Computed values

CH4N2Se (Pmc21) by r2SCAN+D3(BJ) => calculated smallest direct gap 3.216 eV